- amorphous InGaZnO4 (cooled at 270 K/ps), Ga atom (bonded to 5 O; to 4 O without the defect; 2.63 Å from the defect) at interstitial H (charge +1; as a hydroxyl; nearest metals Ga at 2.6 Å, Zn at 2.7 Å, In at 2.7 Å, In at 3.0 Å and In at 3.0 Å): DFT-r2SCAN (remark: such values missed their lab check; a learned potential made the glass; includes a lasting rearrangement of the glass) quadrupole coupling C_Q of ⁷¹Ga 7.4 MHz, field-gradient asymmetry η 0.61